| Formula | Symmetry | System | Theory | Result |
|---|---|---|---|---|
| 4H-SiC | P63mc | B on Si's site next to interstitial C, 4H polytype, charge 0, spin 1/2, on the hexagonal site of Si, about Cs symmetry, nucleus: C with 1 C at 1.52 Å and 3 Si at 1.86 to 1.99 Å, 1.52 Å from the atom with the most spin | HSE06 | A<sub>iso</sub>(¹³C) -21.3 MHz; ¹³C anisotropic hyperfine parameter b (A∥ = a + 2b) 2.69 MHz; Voronoi spin population of the atom 0.025 electrons; net s-electron spin within the atom's projector augmented-wave sphere -0.003 electrons; net p-electron spin within the atom's projector augmented-wave sphere -0.005 electrons |
| diamond (carbon) | - | complex formed by a C self-interstitial and a C self-interstitial, charge +1, spin 1/2, about C2h symmetry, nucleus: C with 4 C at 1.52 to 1.65 Å, 2.44 Å from the atom with the most spin, mean of 2 alike | DD-PBE0 on HSE06 geometries | A<sub>iso</sub>(¹³C) 9.24 MHz; ¹³C anisotropic hyperfine parameter b (A∥ = a + 2b) 1.78 MHz; Voronoi spin population of the atom 0.010 electrons |